self-trapped holes (peroxide, charge state +2) in amorphous In-Ga-O (In:Ga = 2:1), residing within a few Å of an O atom with states at the top of the valence band, original first shell: 1 Ga at 1.94 Å, 2 In at 2.14 and 2.14 Å
functional: HISS
remark: a learned potential made the glass; not checked against measurements, and a related check on crystals missed; one site in one model
transition level below conduction band (+2/0): 1.69 eV
transition level above valence band (+2/0): 1.71 eV

O_i in amorphous InGaZnO4 with a low mass density of 4.75 g/cm³, where the defect of charge 0 is a peroxide species, first O coordinated to Zn at 1.92 Å and In at 2.20 Å, second to In at 2.14 and 2.31 Å
functional: HSE06 (relaxed in HSE06)
remark: a learned potential made the glass; not checked against measurements, and a related check on crystals missed; one site in one model; includes a lasting rearrangement of the glass
transition level below conduction band (0/-1): 0.31 eV
transition level above valence band (0/-1): 2.51 eV